Simulation summary

Mo4O3(PO4)2 in P-1 by r2SCAN+U → max. atomic moment 1.74 μ_B, volume magnetization μ_0M 0.00 T
YThCo2 intermetallic in I4_1md by DFT-r2SCAN → max. atomic moment 1.51 μ_B, volume magnetization μ_0M 0.00 T, magnitude of the spin polarization at the Fermi level 0.00 %, energy by which FM order is favored over the best competing order -29 meV per magnetic atom
CoIr in Pnma by DFT-r2SCAN → max. atomic moment 1.92 μ_B, volume magnetization μ_0M 0.96 T, magnitude of the spin polarization at the Fermi level 2 %, energy by which FM order is favored over the best competing order 68 meV per magnetic atom
strontium bismuth iron oxide (Sr2BiFeO6) in P2_1/c by r2SCAN+U → max. atomic moment 3.95 μ_B, volume magnetization μ_0M 0.00 T, energy by which FM order is favored over the best competing order -80.3 meV per magnetic atom